perovskite-phase SrTiO3, (110) film clamped to the lattice of SrRuO3, space group Cc, pseudocubic axes a ≤ b, single domain at 0 K and fixed strain by LDA (remark: the same calculation in r2SCAN+rVV10 missed its lab check; a very soft mode makes the permittivity uncertain normal to the film; functionals disagree over twofold along one direction; functionals disagree on how polar it is; the cell is polar, so this may be a frozen ferroelectric's response; omits the quantum motion that keeps real SrTiO3 non-polar) => minimum eigenvalue of the total (electronic + ionic) dielectric tensor 420, principal static dielectric constant ε2 (ε1 ≤ ε2 ≤ ε3) 850, largest eigenvalue of the static dielectric tensor 1680
La/Al co-doped SrTiO3 perovskite (1 La replacing Sr and 1 Al replacing Ti per 4 f.u.), most stable arrangement found, (001)-oriented film, +1% in-plane biaxial strain, P1 symmetry, pseudocubic a ≤ b, monodomain, clamped-cell response at 0 K by r2SCAN+rVV10 with PBEsol's Born charges and ε∞ (remark: this method missed its lab check; for one orientation of the dopants; the cell is polar, so this may be a frozen ferroelectric's response; omits the quantum motion that keeps real SrTiO3 non-polar) => minimum eigenvalue of the total (electronic + ionic) dielectric tensor 56.4, principal static dielectric constant ε2 (ε1 ≤ ε2 ≤ ε3) 160, largest eigenvalue of the static dielectric tensor 266
8-formula-unit anatase TiO2 cell containing 1 substitutional Ca_Ti and 2 interstitial H_i, minimum-energy configuration among those examined, no residual stress, sp. gr. P1, anatase parent-cell axes (a ≤ b), monodomain at constant strain and 0 K by r2SCAN+rVV10 with PBEsol's Born charges and ε∞ (remark: this method missed its lab check; the cell is polar, so this may be a frozen ferroelectric's response) => minimum eigenvalue of the total (electronic + ionic) dielectric tensor 21.9, principal static dielectric constant ε2 (ε1 ≤ ε2 ≤ ε3) 35.3, largest eigenvalue of the static dielectric tensor 43.1
rock-salt MgO supercell with 4 of its 16 Mg atoms replaced by Be, one quasi-random cell, (111) film at +2% biaxial strain, space group P1, pseudocubic axes a ≤ b ≤ c, single domain at 0 K and fixed strain by LDA (remark: the same calculation in r2SCAN+rVV10 missed its lab check; for one orientation of the dopants; r2SCAN+rVV10 misses the rise in permittivity seen in real (Be,Mg)O films) => minimum eigenvalue of the total (electronic + ionic) dielectric tensor 9.24, principal static dielectric constant ε2 (ε1 ≤ ε2 ≤ ε3) 9.62, largest eigenvalue of the static dielectric tensor 11.7
perovskite SrTiO3 with 1 C for Ti in 4 formula units, stress-free, space group P1, pseudocubic axes a ≤ b ≤ c, single domain at 0 K and fixed strain by LDA (remark: the same calculation in r2SCAN+rVV10 missed its lab check; the cell is polar, so this may be a frozen ferroelectric's response; omits the quantum motion that keeps real SrTiO3 non-polar) => minimum eigenvalue of the total (electronic + ionic) dielectric tensor 29.4, principal static dielectric constant ε2 (ε1 ≤ ε2 ≤ ε3) 46.9, largest eigenvalue of the static dielectric tensor 58.6
zirconium-alloyed rutile TiO2 containing 1 Zr in place of Ti per 8 formula units, coherent (110) film at 0% biaxial strain, one C2/m domain, ideal rutile axes chosen so that a ≤ b, 0 K, strain held constant by r2SCAN+rVV10 with PBEsol's Born charges and ε∞ (remark: this method missed its lab check; for one orientation of the dopants; undoped rutile TiO2 comes out much too soft) => minimum eigenvalue of the total (electronic + ionic) dielectric tensor 145, principal static dielectric constant ε2 (ε1 ≤ ε2 ≤ ε3) 169, largest eigenvalue of the static dielectric tensor 256
anatase TiO2 with 2 In for Ti and 1 W for Ti in 8 formula units, lowest arrangement found, stress-free, space group P1, the ideal anatase cell's axes a ≤ b, single domain at 0 K and fixed strain by GGA-PBEsol (remark: the same calculation in r2SCAN+rVV10 missed its lab check; the cell is polar, so this may be a frozen ferroelectric's response) => minimum eigenvalue of the total (electronic + ionic) dielectric tensor 18.7, principal static dielectric constant ε2 (ε1 ≤ ε2 ≤ ε3) 41.1, largest eigenvalue of the static dielectric tensor 68.5
perovskite-phase SrZrO3, (001)-oriented film under -3% biaxial strain, space group P21/m, pseudocubic axes with a ≤ b, single domain, 0 K, constant strain by GGA-PBEsol (remark: not checked against measurements) => minimum eigenvalue of the total (electronic + ionic) dielectric tensor 26.1, principal static dielectric constant ε2 (ε1 ≤ ε2 ≤ ε3) 29.4, largest eigenvalue of the static dielectric tensor 63.2
anatase TiO2, (112) film at +1% biaxial strain, space group C2/c, the ideal anatase cell's axes a ≤ b, single domain at 0 K and fixed strain by r2SCAN+rVV10 with PBEsol's Born charges and ε∞ (remark: this method missed its lab check) => minimum eigenvalue of the total (electronic + ionic) dielectric tensor 28.2, principal static dielectric constant ε2 (ε1 ≤ ε2 ≤ ε3) 59.2, largest eigenvalue of the static dielectric tensor 63.0
perovskite LaAlO3, (111) film at +2% biaxial strain, space group R-3c, pseudocubic axes a ≤ b ≤ c, single domain at 0 K and fixed strain by r2SCAN+rVV10 with PBEsol's Born charges and ε∞ (remark: not checked against measurements) => minimum eigenvalue of the total (electronic + ionic) dielectric tensor 27.9, principal static dielectric constant ε2 (ε1 ≤ ε2 ≤ ε3) 28.1, largest eigenvalue of the static dielectric tensor 28.2
perovskite-phase BaTiO3, (001) film at +1% biaxial strain, space group Amm2, pseudocubic axes a ≤ b, single domain at 0 K and fixed strain by LDA (remark: the same calculation in r2SCAN+rVV10 missed its lab check; functionals disagree over twofold along one direction; the cell is polar, so this may be a frozen ferroelectric's response) => minimum eigenvalue of the total (electronic + ionic) dielectric tensor 34.7, principal static dielectric constant ε2 (ε1 ≤ ε2 ≤ ε3) 58.1, largest eigenvalue of the static dielectric tensor 311
rutile TiO2 with 2 Y for Ti and 1 O vacancy in 8 formula units, lowest arrangement found, (001) film at -2% biaxial strain, space group Imm2, the ideal rutile cell's axes a ≤ b, single domain at 0 K and fixed strain by r2SCAN+rVV10 with PBEsol's Born charges and ε∞ (remark: this method missed its lab check; undoped rutile TiO2 comes out much too soft) => minimum eigenvalue of the total (electronic + ionic) dielectric tensor 13.9, principal static dielectric constant ε2 (ε1 ≤ ε2 ≤ ε3) 55.1, largest eigenvalue of the static dielectric tensor 61.0
perovskite-phase SrTiO3, (110) film clamped to the lattice of BaSnO3, space group Cc, pseudocubic axes a ≤ b, single domain at 0 K and fixed strain by LDA (remark: the same calculation in r2SCAN+rVV10 missed its lab check; the cell is polar, so this may be a frozen ferroelectric's response; omits the quantum motion that keeps real SrTiO3 non-polar) => minimum eigenvalue of the total (electronic + ionic) dielectric tensor 25.5, principal static dielectric constant ε2 (ε1 ≤ ε2 ≤ ε3) 43.8, largest eigenvalue of the static dielectric tensor 76.2
TiO2:Sc (rutile, 2 Sc_Ti + 1 V_O in 8 f.u.), lowest-energy arrangement identified, coherent (110) epitaxial film on MoO2, Cm, a ≤ b in the ideal rutile setting, single-domain constant-strain response at 0 K by r2SCAN+rVV10 with PBEsol's Born charges and ε∞ (remark: this method missed its lab check; for one orientation of the dopants; undoped rutile TiO2 comes out much too soft) => minimum eigenvalue of the total (electronic + ionic) dielectric tensor 10.4, principal static dielectric constant ε2 (ε1 ≤ ε2 ≤ ε3) 24.1, largest eigenvalue of the static dielectric tensor 50.4
rutile TiO2, (110) film strained 50% of the way to the lattice of WO2, space group Imma, the ideal rutile cell's axes a ≤ b, single domain at 0 K and fixed strain by GGA-PBEsol (remark: the same calculation in r2SCAN+rVV10 missed its lab check; undoped rutile TiO2 comes out much too soft) => minimum eigenvalue of the total (electronic + ionic) dielectric tensor 72.4, principal static dielectric constant ε2 (ε1 ≤ ε2 ≤ ε3) 111, largest eigenvalue of the static dielectric tensor 178
rutile phase of TiO2, single-domain (101) layer strained to match MoO2 in plane, P1 symmetry, axes labeled as in ideal rutile, cell shape and volume fixed, T = 0 K by GGA-PBEsol (remark: the same calculation in r2SCAN+rVV10 missed its lab check; undoped rutile TiO2 comes out much too soft) => minimum eigenvalue of the total (electronic + ionic) dielectric tensor 77.6, principal static dielectric constant ε2 (ε1 ≤ ε2 ≤ ε3) 101, largest eigenvalue of the static dielectric tensor 212
perovskite SrTiO3 supercell of 8 formula units with 1 Ti replaced by Mg and another 2 by Nb, most favorable arrangement found, cell and ions relaxed, space group P1, pseudo-cubic axes with a ≤ b ≤ c, monodomain fixed-strain response at 0 K by GGA-PBEsol (remark: the same calculation in r2SCAN+rVV10 missed its lab check; a very soft mode makes the permittivity uncertain along one axis; functionals disagree over twofold along one direction; the cell is polar, so this may be a frozen ferroelectric's response; its symmetry isn't settled; omits the quantum motion that keeps real SrTiO3 non-polar) => minimum eigenvalue of the total (electronic + ionic) dielectric tensor 90.0, principal static dielectric constant ε2 (ε1 ≤ ε2 ≤ ε3) 290, largest eigenvalue of the static dielectric tensor 570
perovskite CaTiO3, (001) film clamped to the lattice of SrRuO3, space group Pmn21, pseudocubic axes a ≤ b, single domain at 0 K and fixed strain by r2SCAN+rVV10 with PBEsol's Born charges and ε∞ (remark: this method missed its lab check; the cell is polar, so this may be a frozen ferroelectric's response; r2SCAN+rVV10 overestimates undoped CaTiO3's permittivity) => minimum eigenvalue of the total (electronic + ionic) dielectric tensor 40.5, principal static dielectric constant ε2 (ε1 ≤ ε2 ≤ ε3) 61.2, largest eigenvalue of the static dielectric tensor 63.0
perovskite SrTiO3 with 1 Ba for Sr in 4 formula units, (110) film at -2% biaxial strain, space group Pmm2, pseudocubic axes a ≤ b, single domain at 0 K and fixed strain by GGA-PBEsol (remark: the same calculation in r2SCAN+rVV10 missed its lab check; functionals disagree over twofold along one direction; functionals disagree on how polar it is; for one orientation of the dopants; the cell is polar, so this may be a frozen ferroelectric's response; omits the quantum motion that keeps real SrTiO3 non-polar) => minimum eigenvalue of the total (electronic + ionic) dielectric tensor 115, principal static dielectric constant ε2 (ε1 ≤ ε2 ≤ ε3) 127, largest eigenvalue of the static dielectric tensor 137
rutile-structured TiO2 with Sc-for-Ti and F-for-O substitutions (2 and 2, respectively, per 8-f.u. supercell), lowest-energy configuration found, relaxed to zero stress, space group P1, ideal rutile axes with a ≤ b, single domain at 0 K and constant strain by r2SCAN+rVV10 with PBEsol's Born charges and ε∞ (remark: this method missed its lab check; the cell is polar, so this may be a frozen ferroelectric's response; undoped rutile TiO2 comes out much too soft) => minimum eigenvalue of the total (electronic + ionic) dielectric tensor 43.2, principal static dielectric constant ε2 (ε1 ≤ ε2 ≤ ε3) 71.4, largest eigenvalue of the static dielectric tensor 75.9
zirconium-alloyed rutile TiO2 containing 1 Zr in place of Ti per 8 formula units, (110) film clamped to the lattice of IrO2, space group P1, the ideal rutile cell's axes a ≤ b, single domain at 0 K and fixed strain by LDA (remark: the same calculation in r2SCAN+rVV10 missed its lab check; for one orientation of the dopants; the cell is polar, so this may be a frozen ferroelectric's response; undoped rutile TiO2 comes out much too soft) => minimum eigenvalue of the total (electronic + ionic) dielectric tensor 144, principal static dielectric constant ε2 (ε1 ≤ ε2 ≤ ε3) 186, largest eigenvalue of the static dielectric tensor 371
rutile TiO2 with 2 Sc for Ti and 2 interstitial Li in 8 formula units, lowest arrangement found, stress-free, space group C2, the ideal rutile cell's axes a ≤ b, single domain at 0 K and fixed strain by LDA (remark: the same calculation in r2SCAN+rVV10 missed its lab check; the cell is polar, so this may be a frozen ferroelectric's response; undoped rutile TiO2 comes out much too soft) => minimum eigenvalue of the total (electronic + ionic) dielectric tensor 25.4, principal static dielectric constant ε2 (ε1 ≤ ε2 ≤ ε3) 59.4, largest eigenvalue of the static dielectric tensor 80.3
rutile TiO2 with 2 Ti replaced by Sc and 2 interstitial hydrogen in a supercell of 8 formula units, lowest-energy configuration found, relaxed to zero stress, space group P1, ideal rutile axes with a ≤ b, single domain at 0 K and constant strain by r2SCAN+rVV10 with PBEsol's Born charges and ε∞ (remark: this method missed its lab check; undoped rutile TiO2 comes out much too soft) => minimum eigenvalue of the total (electronic + ionic) dielectric tensor 38.2, principal static dielectric constant ε2 (ε1 ≤ ε2 ≤ ε3) 40.2, largest eigenvalue of the static dielectric tensor 47.5
(110)-oriented TiO2/SnO2 superlattice in the rutile structure, 1 and 3 cation planes in turn, stress-free, space group Pm, the ideal rutile cell's axes a ≤ b, single domain at 0 K and fixed strain by r2SCAN+rVV10 with PBEsol's Born charges and ε∞ (remark: this method missed its lab check; undoped rutile TiO2 comes out much too soft) => minimum eigenvalue of the total (electronic + ionic) dielectric tensor 15.8, principal static dielectric constant ε2 (ε1 ≤ ε2 ≤ ε3) 17.7, largest eigenvalue of the static dielectric tensor 49.4
rutile TiO2 with 2 La for Ti and 1 O vacancy in 8 formula units, lowest arrangement found, (110) film at +2% biaxial strain, space group P1, the ideal rutile cell's axes a ≤ b, single domain at 0 K and fixed strain by r2SCAN+rVV10 with PBEsol's Born charges and ε∞ (remark: this method missed its lab check; the rutile cell is partly reconstructed; for one orientation of the dopants; undoped rutile TiO2 comes out much too soft) => minimum eigenvalue of the total (electronic + ionic) dielectric tensor 13.9, principal static dielectric constant ε2 (ε1 ≤ ε2 ≤ ε3) 26.5, largest eigenvalue of the static dielectric tensor 46.6
perovskite SrTiO3, (110) film clamped to the lattice of SrMoO3, space group P1, pseudocubic axes a ≤ b, single domain at 0 K and fixed strain by GGA-PBEsol (remark: the same calculation in r2SCAN+rVV10 missed its lab check; the cell is polar, so this may be a frozen ferroelectric's response; omits the quantum motion that keeps real SrTiO3 non-polar) => minimum eigenvalue of the total (electronic + ionic) dielectric tensor 81.2, principal static dielectric constant ε2 (ε1 ≤ ε2 ≤ ε3) 121, largest eigenvalue of the static dielectric tensor 155
Ge-alloyed BaTiO3 perovskite with 1 Ge on the Ti sublattice per 8 formula units, SG R3m, relaxed to stress = 0, apc ≤ bpc ≤ cpc, 1 domain, 0 K, const. strain by GGA-PBEsol (remark: the same calculation in r2SCAN+rVV10 missed its lab check; the cell is polar, so this may be a frozen ferroelectric's response) => minimum eigenvalue of the total (electronic + ionic) dielectric tensor 52.8, principal static dielectric constant ε2 (ε1 ≤ ε2 ≤ ε3) 85.0, largest eigenvalue of the static dielectric tensor 85.0
Ca2ZrO4 in the Ruddlesden-Popper structure, (001) film at 0% biaxial strain, space group Pbca, the ideal Ruddlesden-Popper cell's axes a ≤ b, single domain at 0 K and fixed strain by r2SCAN+rVV10 with PBEsol's Born charges and ε∞ (remark: not checked against measurements) => minimum eigenvalue of the total (electronic + ionic) dielectric tensor 14.7, principal static dielectric constant ε2 (ε1 ≤ ε2 ≤ ε3) 23.1, largest eigenvalue of the static dielectric tensor 24.2
rutile-type TiO2 with 1 Lu and 1 Ta substituted on the Ti sublattice per 8-formula-unit cell, lowest-energy configuration found, relaxed at zero stress, space group Cm, ideal rutile axes a ≤ b, single domain, clamped, 0 K by GGA-PBEsol (remark: the same calculation in r2SCAN+rVV10 missed its lab check; a very soft mode makes the permittivity uncertain along one axis; functionals disagree over twofold along one direction; the cell is polar, so this may be a frozen ferroelectric's response; its symmetry isn't settled; undoped rutile TiO2 comes out much too soft) => minimum eigenvalue of the total (electronic + ionic) dielectric tensor 103, principal static dielectric constant ε2 (ε1 ≤ ε2 ≤ ε3) 119, largest eigenvalue of the static dielectric tensor 2120
Ba-substituted Ruddlesden-Popper Sr3Ti2O7 (1 Ba on Sr sites per 2 f.u.), stress-free, space group Cmmm, the ideal Ruddlesden-Popper cell's axes a ≤ b, single domain at 0 K and fixed strain by GGA-PBEsol (remark: the same calculation in r2SCAN+rVV10 missed its lab check) => minimum eigenvalue of the total (electronic + ionic) dielectric tensor 30.2, principal static dielectric constant ε2 (ε1 ≤ ε2 ≤ ε3) 248, largest eigenvalue of the static dielectric tensor 262
silicon-alloyed rutile TiO2 containing 1 Si in place of Ti per 8 formula units, single-domain (101) layer strained to match SnO2 in plane, P1 symmetry, axes labeled as in ideal rutile, cell shape and volume fixed, T = 0 K by LDA (remark: the same calculation in r2SCAN+rVV10 missed its lab check; the cell is polar, so this may be a frozen ferroelectric's response; undoped rutile TiO2 comes out much too soft) => minimum eigenvalue of the total (electronic + ionic) dielectric tensor 48.6, principal static dielectric constant ε2 (ε1 ≤ ε2 ≤ ε3) 68.4, largest eigenvalue of the static dielectric tensor 121
(001)-oriented TiO2/HfO2 superlattice in the rutile structure, 7 and 1 cation planes in turn, stress-free, space group Pmna, the ideal rutile cell's axes a ≤ b, single domain at 0 K and fixed strain by LDA (remark: the same calculation in r2SCAN+rVV10 missed its lab check; undoped rutile TiO2 comes out much too soft) => minimum eigenvalue of the total (electronic + ionic) dielectric tensor 131, principal static dielectric constant ε2 (ε1 ≤ ε2 ≤ ε3) 160, largest eigenvalue of the static dielectric tensor 231